Simulation summary

## amorphous InGaZnO4 (cooled at 270 K/ps), O atom (bonded to 1 In and 3 Ga; 3.80 Å from the defect) at interstitial H (charge +1; as a hydroxyl; nearest metals Ga at 2.3 Å, Ga at 2.5 Å, In at 3.2 Å, Ga at 3.4 Å and In at 3.5 Å)
r2SCAN meta-GGA results
remark: not checked against measurements; a learned potential made the glass; includes a lasting rearrangement of the glass; without the cell's charged background, about 0.2 eV higher per unit of positive charge; with the core hole its sign may differ
initial-state O 1s binding energy relative to the average for oxygen in the defect-free film: 0.45 eV
initial-state O 1s core-level binding energy shift relative to the same atom in the defect-free structure: -0.05 eV